Computed values

PBEsol on HSE06 geometries gives P_N in aluminum nitride (charge +3, spin 1/2, about C1 symmetry, nucleus: P with 1 N at 1.78 Å and 4 Al at 2.22 to 2.51 Å, part of the defect and with the most spin) (remark: a lower, rearranged state exists) a net spin on the atom (in its Voronoi cell) of 0.458 electrons. r2SCAN ΔSCF on r2SCAN+rVV10 geometries predicts that a P atom (bonded to 3 O) of gaseous triethoxyphosphine (P(OEt)3) (gas phase, single molecule) has a core-level P 2p3/2 binding energy (from the vacuum level, calibrated to one measured line) of 137.93 eV, a core-level P 2p3/2 binding-energy shift (relative to P bonded to 3 H in gaseous PH3) of 0.89 eV, an initial-state part of the P 2p3/2 shift (relative to P bonded to 3 H in gaseous PH3) of 1.44 eV and a final-state (screening) part of the P 2p3/2 shift (relative to P bonded to 3 H in gaseous PH3) of -0.55 eV. ωB97M-V/SMD//B3LYP-D4 predicts that the aqueous cleavage of the Si-O bond of SiF3-OSi(OH)3 (a cluster model of SiO2) by HF with acetic acid (3 further explicit waters, etchant at 1 mol/L, its parts already together, associative path) (remark: this method missed its lab check) has a Gibbs energy barrier at 25 °C (largest rise from the reactants or any minimum reached first) of 25.1 kJ/mol and a log10 of the Eyring rate per bond in s⁻¹ (25 °C, 1 mol/L of preassociated etchant) of 8.4. scalar-relativistic r2SCAN predicts that a single gas-phase pair of neutral Ne and Lu atoms (energies in the center-of-mass system, collision at zero impact parameter, lowest state found) (remark: not checked against measurements) has a distance of closest approach (at 1 eV) of 2.030 Å, a distance of closest approach (at 3 eV) of 1.741 Å, a distance of closest approach (at 10 eV) of 1.466 Å, a distance of closest approach (at 30 eV) of 1.215 Å, a distance of closest approach (at 100 eV) of 0.933 Å and a distance of closest approach (at 300 eV) of 0.710 Å. r2SCAN with HSE06 band edges predicts that Ru on Al's site in ScAl7N8 (Cm) (an ordered alloy, on the 2a site with 4 N neighbours at a mean 1.91 Å) (remark: a charge may not be stable) has a lowest stable charge of -3 e. r²SCAN predicts that W_Si in nickel disilicide (Fm-3m, No. 225) (remark: not checked against measurements; the real crystal may never be dilute in its defects) has a formation energy relative to that of W's most stable site (extreme Ni-rich limit, where a native defect costs no energy) of 0.56 eV, a formation energy relative to that of W's most stable site (extreme Si-rich limit, where a native defect costs no energy) of 2.81 eV and a formation energy relative to that of W's most stable site (chemical potentials midway between their two extremes) of 1.69 eV. r2SCAN+rVV10 gives the reaction Si-O + H2 → Si-H + H-O of one molecule with one Si-O bond in BPSG with an atomic ratio B:P:Si = 3:2:14 (modeled as Si28B6P4O75) (TS for attack on Si with 4 O ligands, at one bond of length 1.61 Å selected for a low transition state, leaving O attached to 2 Si at 149° relative to the bond) (remark: the glass is a bond-switching model; other bonds change too) a Bader charge of the attacked Si of 3.20 e, a Bader charge of the leaving O of -1.63 e, a Bader charge of the molecule's attacking H of -0.68 e and a Bader charge of the transferred H of 0.69 e. transition-state theory on ωB97M-V//r2SCAN+rVV10 gives MoO2Cl2 adsorbed on a full inhibitor layer of butanethiol (bound by BuSH + OH* → C4H9S* + H2O; 3.3 per nm²), less one molecule per cell, on a-HfO2 with a surface OH coverage of 6.7 per nm² (cell footprint 1.19 nm², gas pressure set to 10 Pa) (remark: not checked against measurements; one patch of a glass that a learned potential made; with estimated vibrations) a log10 of the equilibrium fractional coverage by the intact molecule, ignoring reactions (400 °C) of -4.8. transition-state theory on r2SCAN+rVV10 predicts that MoCl5 adsorbed on a full inhibitor layer of aniline (bound by aniline → C6H6N* + ½ H2; 4.5 per nm²) on bare (100) face of TiN (cell footprint 1.78 nm², gas pressure set to 10 Pa) (remark: not checked against measurements; it binds more strongly between the inhibitors; its electronic state is in doubt; the adsorbed precursor is ionized, so this holds only at about one per cell; with estimated vibrations) has a log10 of the equilibrium fractional coverage by the intact molecule, ignoring reactions (400 °C) of -4.7. LC-ωPBE-D3(BJ)/SMD//B3LYP-D4 gives the H3PO4-assisted aqueous reaction of H2O with the ring cluster Si(OH)2NH(SiH2NH)2 (a model of silicon nitride) that breaks the Si–N bond of Si(OH)2-NH (3 additional H2O treated explicitly, etchant at 1 mol dm⁻³, associative route as a second alternative to the lowest found) (remark: this method missed its lab check; ωB97M-V's Si-N barriers are far below those from measured etch rates) a Gibbs energy barrier at 25 °C (largest rise from the reactants or any minimum reached first) of 47.8 kJ/mol. rev-vdW-DF2 gives atomic Nb adsorbed on Si-terminated NbSi2(10-12) (remark: the surface itself rearranges) a net Bader charge on the adsorbate of 0.61 e, a work function change on adsorption (one adsorbate per 1.53 nm²) of -0.21 eV and a highest harmonic wavenumber of the adsorbate of 220 cm-1. r2SCAN+rVV10 gives the reaction MoO2Cl2 → MoO2Cl2* (between the inhibitors) at a full inhibitor layer of ethanol (bound by EtOH → C2H5O* + ½ H2; 5.7 per nm²), less one molecule per cell, on Ru (0001), bare (supercell area of 1.57 nm²) (remark: not checked against measurements; the inhibitors move aside, over an unknown barrier) a reaction energy (from the separated reactants to the adsorbed products) of -2.58 eV.